First-principles data

A Zn atom (bonded to 5 O; 3.66 Å from the defect) at an O vacancy (charge 0; the missing O was bonded to 1 In and 3 Zn; nearest metals In at 2.1 Å, Zn at 2.2 Å, Zn at 2.5 Å, Zn at 2.7 Å and Zn at 3.1 Å) in amorphous oxide of In and Zn in the atomic ratio 1:5 was studied in HSE06 on r2SCAN geometries (remark: such values missed their lab check; a learned potential made the glass; it may ionize in a larger cell), where its ⁶⁷Zn quadrupole coupling constant (C_Q) equals -21.9 MHz.
A Zn atom (bonded to 4 O at 1.91 to 2.30 Å) in amorphous oxide of Ga and Zn in the atomic ratio 1:5 (quenched structure 7, no defects) was studied in r2SCAN with semicore states (remark: such values missed their lab check; a learned potential made the glass), where its ⁶⁷Zn quadrupole coupling constant (C_Q) equals 28.1 MHz.